{"compound": "ordered K0.75Na0.25F", "space_group": "Pm-3m, #221", "method": "LDA", "remark": "doubtful: it includes the strain energy of another functional's geometry", "mixing enthalpy with respect to Fm-3m NaF and Fm-3m KF [meV atom⁻¹]": 50.74}